Simulation summary

According to HSE, a neutral O vacancy (next to 2 Mn and 2 Nb) in Nb6Mn3O11 in P-3m1 (40-atom cell, from the pure elements) (remark: not the ground state; doubtful: it includes the strain energy of another functional's geometry) has a defect formation energy of 5.62 eV.
According to PET-OMat-S (machine-learned potential), tetragonal yttrium rhodium gallium silicide (YRh₂GaSi) in P4/nmm, #129 has a bulk modulus of 139 GPa.